Be on C's site in C [Fd-3m] (net spin 3 μB at charge +1 and 2 μB at charge 0) was studied in DFT-r2SCAN (remark: the spin is unsure; one charge would lose its carrier to a band; this method missed its lab check), where its transition level above valence band (+1/0) equals -0.14 eV and its transition level below conduction band (+1/0) equals 4.49 eV.